RPBE on r2SCAN geometries gives dissolved Pt in AuAl2 (Fm-3m) (rich limits set by the pure elements or spontaneous vacancies, ignoring other compounds) (remark: the same calculation in r2SCAN missed its lab check; this route is in doubt) an activation energy for Al-vacancy-mediated diffusion at equilibrium under Au-rich conditions, referenced to the most stable site of 2.67 eV and an Al-rich equilibrium activation enthalpy of diffusion via V_Al, with its most stable site as the zero of energy of 5.18 eV.